With PBE+D3, we obtain for an ultrathin sheet of Ga₂SeS (remark: doubtful) a VBM depth below vacuum of 5.90 eV.

Calculations on the (11-20) facet of Sn₂KAsBr₂ (space group P-6m2, No. 187) (8.3 Å thick layer) with HSE yield a VBM depth below vacuum of 4.26 eV.

As measured, AlN (P63mc) has an ionisation energy of 9.5 eV (air-exposed epitaxial film, unchanged after sputter and anneal, synchrotron ARUPS). Calculations on the (10-10) surface of wurtzite AlN (space group P63mc) (10.8 Å film) with TPSS yield a VBM depth below vacuum of 5.64 eV.

With RPBE, we obtain for the (110) facet of zinc-blende SiSn (slab thickness 6.4 Å, H-passivated) a VBM depth below vacuum of 4.61 eV.